According to ωB97X-D3(BJ), gaseous ScCl2(NHtBu)⁺ (doublet, rearranged, cation of: (tert-butylamido)dichloroscandium) has a minimum interatomic separation between Sc and Cl of 2.234 Å and a d(Sc–N) of 2.180 Å.